Calculated properties

HfZr2TiN4 (hafnium zirconium titanium nitride) in P2/m, no. 10, +1.2% biaxial strain in the (001) plane (hexagonal {0001})
functional: WC
density of states within about 0.4 eV of the Fermi energy: 0.371 states/eV per atom

Ga2BAs3(100) surface in Imm2, no. 44, 7.6-Å-thick slab
functional: DFT-HSE06
theoretical direct band gap: 1.272 eV